First-principles data

Compound, Symmetry, System, Method, Remark, Result
AgNb3Ta2, Cmmm, -, MACE-MPA-0 (machine-learned potential), -, lowest ω_opt(Γ) (< 0 if imaginary) 49.05 cm⁻¹
ZrHf2SiSe8, P-42m, -, vdW-DF-cx, doubtful: it includes the strain energy of another functional's geometry, heat of formation -0.9 eV atom⁻¹
Cu4Zn2SiGeS4Te4, Amm2, -, PBEsol, -, heat of formation -0.3 eV atom⁻¹
ZnPd3Sr2Ge4, P-4m2, -, r²SCAN+SOC, -, volume 20 A^3/atom
HfBa2GeO6, P4/mmm, -, MS1, -, computed minimum vertical band gap 3.317 eV
W2Pt4Ni3, C2/m, -1.2% uniaxial strain along [100], HSE06, -, computed VBM–CBM gap 0.0 eV
Ti2VSi3C6, P3m1, -2% uniaxial strain along [11-20], PBEsol, -, volume 11 A^3/atom
C14Cl8S2, P21/c, -, HSE06+D3, -, volume 18 A^3/atom
AgNiBr6, C2/m, on the lattice of PdAgBr6, mBEEF, -, DOS within ~0.2 eV of EF 0.534 states/eV per atom
Mo2NbTiS8, P-6m2, -, HSE06+D3(BJ), -, computed VBM–CBM gap 0.0 eV
In4Ga2N3As3, P3m1, -, MACE-MPA-0 (machine-learned potential), -, volume 20 A^3/atom
In2NiCo2, R3m, -, HSE06, -, volume 15 A^3/atom